Simulation summary

Q: What does DFT (PBEsol) give for orthorhombic CaCu2SiSe3Te in Ama2?
A: The density is 4.926 g/cm^3, the ⟨dNN⟩ is 2.407 Å, the a is 8.906 Å, the length of lattice vector b is 8.355 Å and the length of lattice vector c is 10.14 Å.

Task: estimate the r2SCAN meta-GGA result for tetragonal La2NiIn4Ge2 (lanthanum nickel indium germanide) in I4/mmm.
Answer: density 7.301 g/cm^3, ⟨dNN⟩ 2.861 Å, a 4.509 Å, length of lattice vector c 21.05 Å and average distance from the In site to its 11 nearest neighbors 3.075 Å

Task: estimate the DFT (PBEsol) result for tetragonal Mn2Ti2CSi2 in I4/mmm.
Answer: density 5.256 g/cm^3, ⟨dNN⟩ 2.110 Å, a 3.689 Å, length of lattice vector c 12.71 Å and average Ti-site bond length (first coordination sphere) 2.160 Å

Q: What does DFT (PBEsol) give for tetragonal Fe5In intermetallic in P4/mmm (remark: doubtful)?
A: The density is 8.822 g/cm^3, the ⟨dNN⟩ is 2.466 Å and the a is 2.893 Å.

Task: estimate the r²SCAN+D3(BJ) result for hexagonal WNb2S6 (tungsten niobium sulfide) in P-6m2.
Answer: density 5.374 g/cm^3, ⟨dNN⟩ 2.446 Å, a 3.274 Å, length of lattice vector c 18.71 Å and average distance from the Nb site to its 6 nearest neighbors 2.456 Å

Task: estimate the r²SCAN+D3(BJ) result for Hf2PtS4Te2 in P3m1.
Answer: density 7.274 g/cm^3, ⟨dNN⟩ 2.568 Å, a 3.719 Å, length of lattice vector c 17.83 Å and average distance from the Pt site to its 3 nearest neighbors 2.466 Å

Q: What does HSE06 hybrid DFT give for orthorhombic Sr2ZrPbO6 (strontium zirconium lead oxide) in Pmna?
A: The density is 6.666 g/cm^3, the ⟨dNN⟩ is 2.187 Å, the a is 5.858 Å, the length of lattice vector b is 8.255 Å and the length of lattice vector c is 5.869 Å.

Task: estimate the r2SCAN meta-GGA result for cubic NiCu intermetallic in Pm-3m.
Answer: density 9.274 g/cm^3, ⟨dNN⟩ 2.422 Å, a 2.797 Å and average distance from the Ni site to its 8 nearest neighbors 2.422 Å

Task: estimate the r2SCAN meta-GGA result for cubic Hf6NiPt intermetallic in Pm-3.
Answer: density 14.36 g/cm^3, ⟨dNN⟩ 2.743 Å, a 5.350 Å and average distance from the Hf site to its 14 nearest neighbors 3.109 Å

Q: What does DFT (PBEsol) give for cubic UIn3 intermetallic in Pm-3m (remark: not the ground state)?
A: The density is 10.23 g/cm^3, the ⟨dNN⟩ is 3.221 Å, the a is 4.555 Å and the average distance from the In site to its 12 nearest neighbors is 3.221 Å.
As measured, UIn3 (Pm-3m) has a = 4.606 Å (AuCu3 type).

Task: estimate the DFT (PBEsol) result for orthorhombic ordered Mg0.6Hg0.4Se0.4Te0.6 in Imm2.
Answer: density 5.375 g/cm^3, ⟨dNN⟩ 2.710 Å, a 4.479 Å, length of lattice vector b 4.485 Å, length of lattice vector c 31.21 Å and average distance from the Hg site to its 4 nearest neighbors 2.711 Å

Task: estimate the r2SCAN meta-GGA result for Ag9Pd in P4/m.
Answer: density 10.51 g/cm^3, ⟨dNN⟩ 2.857 Å and average distance from the Pd site to its 12 nearest neighbors 2.872 Å

Task: estimate the HSE06 hybrid DFT result for orthorhombic ordered YSc0.5Ga0.5N2 in Fmmm.
Answer: density 5.780 g/cm^3, ⟨dNN⟩ 2.258 Å, a 6.545 Å, length of lattice vector b 9.437 Å and length of lattice vector c 12.97 Å

Q: What does HSE06 hybrid DFT give for rhombohedral MgBe4SSe4 in R3m?
A: The density is 3.749 g/cm^3, the ⟨dNN⟩ is 2.217 Å, the a is 3.689 Å, the length of lattice vector c is 46.04 Å and the average distance from the Mg site to its 4 nearest neighbors is 2.474 Å.

Q: What does r2SCAN meta-GGA give for Mg4La4BiAs3O2 in Amm2?
A: The density is 6.176 g/cm^3, the ⟨dNN⟩ is 2.546 Å, the a is 6.136 Å, the length of lattice vector b is 6.135 Å, the length of lattice vector c is 15.98 Å and the average distance from the As site to its 9 nearest neighbors is 3.062 Å.

Q: What does DFT (PBEsol) give for monoclinic ordered Ba2Al0.5In0.5SnBi in Pm?
A: The density is 6.124 g/cm^3, the ⟨dNN⟩ is 3.118 Å, the a is 8.388 Å, the length of lattice vector b is 4.940 Å, the length of lattice vector c is 8.827 Å and the lattice angle β of the conventional cell is 93.42 deg.

Q: What does r2SCAN meta-GGA give for cubic V6PdPt intermetallic in Pm-3?
A: The density is 9.192 g/cm^3, the ⟨dNN⟩ is 2.460 Å, the a is 4.787 Å and the average distance from the Pt site to its 12 nearest neighbors is 2.675 Å.

Q: What does DFT (PBEsol) give for orthorhombic Mn3Al2Sn intermetallic in Cmmm?
A: The density is 6.725 g/cm^3, the ⟨dNN⟩ is 2.610 Å, the a is 3.907 Å, the length of lattice vector b is 11.70 Å, the length of lattice vector c is 3.646 Å and the average distance from the Sn site to its 12 nearest neighbors is 2.731 Å.

Task: estimate the r2SCAN meta-GGA result for monoclinic Rh2Pt2Cu3 intermetallic in C2/m.
Answer: density 13.93 g/cm^3, ⟨dNN⟩ 2.601 Å, a 11.37 Å, length of lattice vector b 2.702 Å, length of lattice vector c 6.567 Å and lattice angle β of the conventional cell 111.6 deg

Q: What does r2SCAN meta-GGA give for hexagonal ZrIrSb (zirconium iridium antimonide) in P-62m?
A: The density is 11.42 g/cm^3, the ⟨dNN⟩ is 2.689 Å, the a is 7.117 Å, the length of lattice vector c is 4.031 Å and the average distance from the Sb site to its 4 nearest neighbors is 2.707 Å.

Task: estimate the r2SCAN meta-GGA result for tetragonal ordered In0.75Ga0.25Sb in P4/mmm.
Answer: density 6.877 g/cm^3, ⟨dNN⟩ 2.946 Å, a 4.264 Å, length of lattice vector c 11.97 Å and average distance from the Ga site to its 6 nearest neighbors 2.966 Å

Q: What does r2SCAN meta-GGA give for orthorhombic TaMo3 intermetallic in Immm?
A: The density is 12.02 g/cm^3, the ⟨dNN⟩ is 2.740 Å, the a is 3.187 Å, the length of lattice vector b is 4.508 Å, the length of lattice vector c is 9.022 Å and the average distance from the Ta site to its 14 nearest neighbors is 2.945 Å.

Q: What does r2SCAN meta-GGA give for rhombohedral ordered Hg0.4Mg0.6Se in R3m?
A: The density is 5.234 g/cm^3, the ⟨dNN⟩ is 2.602 Å, the a is 4.277 Å, the length of lattice vector c is 52.21 Å and the average distance from the Mg site to its 4 nearest neighbors is 2.588 Å.

Q: What does r2SCAN meta-GGA give for Cd2SnGeAs4 in C2?
A: The density is 5.534 g/cm^3 and the ⟨dNN⟩ is 2.523 Å.

Task: estimate the HSE06 hybrid DFT result for monoclinic BeZnSiGeAs4 in C2 (C2 atomic arrangement).
Answer: density 4.770 g/cm^3, ⟨dNN⟩ 2.329 Å, a 7.783 Å, length of lattice vector b 10.90 Å, length of lattice vector c 12.32 Å and lattice angle β of the conventional cell 108.4 deg

Q: What does r2SCAN meta-GGA give for rhombohedral Hf3Si3N8 in R3?
A: The density is 7.482 g/cm^3, the ⟨dNN⟩ is 1.795 Å, the a is 9.184 Å, the length of lattice vector c is 6.671 Å and the average distance from the Hf site to its 4 nearest neighbors is 2.076 Å.

Task: estimate the HSE06 hybrid DFT result for rhombohedral Y2AsPO6 in R3m.
Answer: density 3.675 g/cm^3, ⟨dNN⟩ 1.807 Å, a 6.008 Å, length of lattice vector c 16.46 Å and average Y-site bond length (first coordination sphere) 2.249 Å

Q: What does DFT (PBEsol) give for triclinic CoMn2TaO6 (cobalt manganese tantalum oxide) in P1?
A: The density is 7.008 g/cm^3, the ⟨dNN⟩ is 1.932 Å, the a is 4.997 Å, the length of lattice vector b is 5.087 Å, the length of lattice vector c is 5.463 Å and the average distance from the Ta site to its 6 nearest neighbors is 2.005 Å.

Q: What does r²SCAN+rVV10 give for Sn2Se3Te in P3m1?
A: The density is 6.155 g/cm^3, the ⟨dNN⟩ is 2.833 Å, the a is 3.892 Å, the length of lattice vector c is 12.38 Å and the average distance from the Sn site to its 6 nearest neighbors is 2.929 Å.

Q: What does r2SCAN meta-GGA give for tetragonal LiZrNiIn intermetallic in P4/nmm?
A: The density is 6.651 g/cm^3 and the ⟨dNN⟩ is 2.684 Å.

Q: What does r2SCAN meta-GGA give for orthorhombic AgAlS2 (silver aluminium sulfide) in Amm2?
A: The density is 3.908 g/cm^3, the ⟨dNN⟩ is 2.302 Å, the a is 8.037 Å, the length of lattice vector b is 7.651 Å, the length of lattice vector c is 11.00 Å and the average distance from the Al site to its 4 nearest neighbors is 2.315 Å.
As measured, AgAlS2 (chalcopyrite, I-42d) has a density of 3.94 g/cm³.

Task: estimate the HSE06 hybrid DFT result for monoclinic Cs2RbTaS2Se2 in P2.
Answer: density 4.051 g/cm^3, ⟨dNN⟩ 2.749 Å, a 8.475 Å, length of lattice vector b 8.730 Å, length of lattice vector c 8.561 Å and lattice angle β of the conventional cell 102.5 deg